compound, symmetry, system, theory, remark, result
Hf2Zr2NbS10, P3m1, "+1% biaxial strain in the (0001) plane, other dimensions held", r2SCAN+D3(BJ), -, DOS within ~0.4 eV of E_F 0.192 states/eV per atom; elastic strain energy 2.238 meV/atom; average in-plane stress (tensile positive) 1.742 GPa
BiInTe2, #15, -, r²SCAN, -, V/N 35 Å3/atom
AlGa2ScN4, #6, sheared by +4.5% between the [100] and [010] axes, GGA-PBEsol, doubtful, directional harmonic mean hole mass ⟨1/m_h*⟩⁻¹ 0.729 m_0
AlIrVLi, #216, -, PET-OMat-S+D3(BJ) (machine-learned potential), -, V/N 13 Å3/atom